[DFT (r2SCAN)] Cu₂Cr₃GeS₈ (space group R3̄m, rhombohedral): net spin moment = 0.00 Bohr magnetons per atom
[DFT (r2SCAN)] Cu₃PSe₃S (space group Cm, monoclinic): rms displacement of Cu along the a axis at 298 K = 0.131 Å, u_rms(Cu) along b at 298 K = 0.126 Å, 298 K rms displacement ⟨u_c²⟩^(1/2) of copper atoms = 0.126 Å, rms displacement of P along the a axis at 298 K = 0.087 Å, u_rms(P) along b at 298 K = 0.085 Å, 298 K rms displacement ⟨u_c²⟩^(1/2) of phosphorus atoms = 0.086 Å
[PBEsol + spin-orbit coupling] ScRhIrSi2 (space group I-4m2): phonon energy ħω below which 50% of the resistivity ρ(77 K) arises = 17 meV
[HSE06 + spin-orbit coupling] Cu₂Al₂SeS₃ (space group C2, monoclinic), free carriers (electrons): (PF/τ)_max (300 K) = 5.5 ×10¹⁰ W/(m K² s), (PF/τ)_max (600 K) = 20 ×10¹⁰ W/(m K² s), (PF/τ)_max (900 K) = 39 ×10¹⁰ W/(m K² s)